Simulation summary

Within PBEsol, Si: the Si(001) surface with 1 Br, 1 Cl, 1 Si and 1 H added, structure e84c77 is found to have an energy relative to the starting structure of -0.30 eV.